Computed values

According to r2SCANh, ordered Sn1.5Ge0.5O3 in R3 has a median energy of the optical transitions of 7.740 eV.
At the hybrid DFT (HSE06) level, a (11-20)-oriented Co2AgAl surface in P-6m2 (t_film = 5.3 Å) shows a density of states within about 0.2 eV of the Fermi level of 0.323 states/eV per atom, a spin polarisation near the Fermi level of -1.16 % and a largest spin moment on one atom of 2.032 μB.
At the DFT (r2SCAN) level, a (100)-oriented V7Si surface in I4/mmm (t_film = 8.4 Å) shows a mean distance to the nearest neighbour of 2.463 Å, a distance between the film's outermost nuclei of 6.327 Å and a shortest distance between two atoms of 2.410 Å.
According to DFT-PBEsol, a neutral Sb-on-Cu antisite (Sb_Cu) in Zr5CuSb3 in P6_3/mcm (pure-element reservoirs, 36-atom supercell) has a formation energy of -0.57 eV.
At the DFT (r2SCAN) level, CuPdCo8Ni in Cm shows a formation energy of 0.03 eV/atom.
At the hybrid DFT (HSE06) level, RbGaPH in P3m1 shows a computed band gap of 2.50 eV.
At the hybrid DFT (HSE06) level, a (100)-oriented YMnSiN surface in P4/nmm (t_film = 7.2 Å) shows a magnetic moment of 0.64 μB/atom.
According to hybrid DFT (HSE06), a neutral P-on-As antisite (P_As) (site 2 of 3) in Ga4Al2P3As3 in Pm (calculated in a cell of 24 atoms) has a computed widest gap near the Fermi level of 1.990 eV and a computed gap between filled and empty levels of 1.990 eV.
According to DFT-PBEsol, N-site O (O_N) (site 2 of 2) in Hf8Al2C3N3 in P-3m1 (site fraction 1/9) has a substitution energy of -0.68 eV.
At the HSE03 level, Hf-site W (W_Hf) in HfCoSi in Pnma (site fraction 1/8) shows a density of states within about 0.4 eV of the Fermi level of 0.430 states/eV per atom.
According to PET-OMat-S (machine-learned potential), CoPdNi2 in I-4m2 has a bulk modulus of 172 GPa.
At the Hartree-Fock level, HgCoC4N4Se4 in I-4 shows a largest spin moment on one atom of 2.835 μB.
At the HSE12 level, a (001)-oriented Sc2InN surface in Cmcm (t_film = 4.5 Å) shows a computed band gap of 0.00 eV.
At the optB88-vdW level, Au substituting for Ir in Y2IrNi3 in R-3m (1 in 4) (remark: doubtful: it includes the strain energy of another functional's geometry) shows a substitution energy of 0.42 eV.
According to DFT (r2SCAN), PtCo3Rh2Al6 in Amm2 has a computed band gap of 0.00 eV.
At the rMS-RPBEl level, a neutral Sb vacancy (site 5 of 7) in In2Al6AsSb7 in P3m1 (48-atom cell, from the pure elements) (remark: doubtful: it includes the strain energy of another functional's geometry) shows a formation energy of 3.55 eV.